First-principles data

Be2Co4GaGe (space group R-3m, no. 166), (11-20) surface, film thickness 3.8 Å by GGA-PBEsol → density of states within about 0.2 eV of the Fermi level 1.634 states/eV per atom
delta-TiH2, (111) surface, film thickness 12.8 Å by GGA-PBEsol (remark: doubtful: it includes the strain energy of another functional's geometry) → surface energy 1.59 J/m²
ordered CuIn0.5Al0.5O2 (space group C2/m, no. 12), (010) surface, film thickness 7.7 Å by HSE → ionization energy 5.41 eV
WAu (space group Pm-3m, no. 221) by WC (remark: doubtful: it includes the strain energy of another functional's geometry) → energy of mixing from W and Au in the Im-3m structure 746.8 meV/atom
TiSn2Se6 (space group C2/m, no. 12), 2D slab, thickness 1 layer by r2SCAN+rVV10 → calculated band gap 0.00 eV
AlGa2N3 (space group P-3m1, no. 164), (10-10) surface, film thickness 7.7 Å by GGA-PBE → work function 5.35 eV
Li9Al4 (space group P-1, no. 2), (100) surface, film thickness 13.0 Å by PET-MAD-S 1.6 (machine-learned potential) → surface energy 0.99 J/m²
ZrCo2 (space group Fd-3m, no. 227), neutral Zr vacancy defect, 24 atoms/cell by LDA → density of states within about 0.4 eV of the Fermi level 1.326 states/eV per atom
KMgAs (space group P4/nmm), Cu substituting for Mg, 1 in 8 by PET-OMat-S+D3(BJ) (machine-learned potential) → substitution energy 1.81 eV
CoNiSi2 (space group P21, no. 4), (001) surface, film thickness 8.9 Å by PET-OMat-S (machine-learned potential) → surface energy 1.17 J/m²
YTe (space group P63/mmc, no. 194), (11-20) surface, film thickness 6.4 Å by GGA-PBE → density of states within about 0.2 eV of the Fermi level 0.816 states/eV per atom
ScAlO3 (space group C2/m, no. 12), (001) surface, film thickness 11.5 Å by GGA-PBE → electron affinity 3.08 eV
ordered Ge0.5Sn0.5O2 (space group Cmmm, no. 65), (010) surface, film thickness 10.0 Å by rigid-ion Morse (force field) → surface energy 1.95 J/m²
HgCd2S2Se (space group P3m1, no. 156), (11-20) surface, film thickness 4.2 Å by HSEsol → calculated smallest direct gap 2.624 eV
Be2Cd2HgTe5 (space group R3m, no. 160) by LDA → hole mass (harmonic mean over directions) 0.155 m_e
CoFe2 (space group Cmmm, no. 65), (010) surface, film thickness 11.8 Å by PET-OMat-S (machine-learned potential) → surface energy 2.37 J/m²